{"formula": "Fe2NBr3", "sg": "C2/m", "xc": "r2SCAN+U+rVV10", "maximum atomic magnetic moment μ_max [μ_B]": 3.48, "magnetic polarization J [T]": 0.00, "E(lowest non-FM order) − E(FM) [meV per magnetic atom]": -495.4}
{"formula": "MnLi3PS", "sg": "I212121", "xc": "DFT (r2SCAN)", "ρ_calc [g/cc]": 2.37, "energy relative to competing phases [meV atom⁻¹]": 102, "crystal binding energy relative to isolated atoms [eV per atom]": 3.42}
{"formula": "AlLuCs2O4", "sg": "I-4", "xc": "a fit to the RPA's screening (on r2SCAN's bands)", "screening wavenumber [Å⁻¹]": 1.31}
{"formula": "RuCoThB2", "sg": "C2/c", "xc": "DFT (r2SCAN)", "ΔE_f [eV per atom]": -0.5}
{"formula": "Au2PtLa3As3", "sg": "P-6m2", "xc": "DFT (r2SCAN)", "ρ_calc [g/cc]": 9.65, "energy relative to competing phases [meV atom⁻¹]": 61, "crystal binding energy relative to isolated atoms [eV per atom]": 4.91, "DOS(E_F) [per eV per atom]": 0.11}
{"formula": "TaPaRb2Se6", "sg": "P63mc", "xc": "r2SCAN+rVV10", "atomic volume [A^3/atom]": 31}
{"formula": "PtNi2O4", "sg": "Cmmm", "xc": "DFT (r2SCAN)", "ρ_calc [g/cc]": 8.29, "energy relative to competing phases [meV atom⁻¹]": 62, "crystal binding energy relative to isolated atoms [eV per atom]": 4.66}
{"formula": "Nb5ZrB4", "sg": "P4/m", "case": "without spin polarization", "xc": "DFT (PBE)", "ρ_calc [g/cc]": 7.61, "crystal binding energy relative to isolated atoms [eV per atom]": 7.21, "DOS(E_F) [per eV per atom]": 0.38}